When MoZr5N5 (molybdenum zirconium nitride) (C2/m) (lattice parameters set to HfZr5N5 values) is calculated with r²SCAN, the mean distance to the nearest neighbour is 2.240 Å and the mean distance from the Mo site to its 6 nearest neighbours is 2.309 Å.
We ran HSE06+BSE on Al2SSe2 (I41md) and found that its refractive index at 589 nm with excitons is 2.362.
We ran DD-RSH-CAM on vanadium(V) oxide arsenate (VAsO5) (P4/nmm) (lattice parameters set to VPO5 values) and found that its calculated smallest direct gap is 5.718 eV and its median energy of the optical transitions is 10.60 eV.
When SrMgSi4 (P6/mmm) is calculated with HSE, the density of states within about 0.2 eV of the Fermi level is 0.351 states/eV per atom.